Calculated properties

Compound, Theory, Remark, Thermochemical threshold energy at 0 K [eV]
gas-phase dissociative ionization e⁻ + SiCl3(OSiMe3) → SiCl2(OSiMe3) + Cl⁺ + 2 e⁻, CCSD(T)//ωB97X-D3(BJ), not checked against measurements, 17.74